Computed values

Within PBEsol on HSE06 geometries, a gold substitutional on gallium in beta-gallia (charge +1, spin 1/2, on the Ga site with 6 O at a mean 2.00 Å, about C1 symmetry, nucleus: O with 2 Ga at 1.84 to 1.93 Å and 1 Au at 2.18 Å, 2.18 Å from the atom with the most spin) is found to have a Fermi contact hyperfine coupling a<sub>iso</sub> of ¹⁷O of -75.1 MHz, a uniaxial hyperfine constant b of the oxygen-17 nucleus (A∥ = a + 2b) of -41.3 MHz, a ¹⁷O quadrupolar coupling constant C<sub>Q</sub> of 6.19 MHz and a Voronoi spin population of the atom of 0.261 electrons.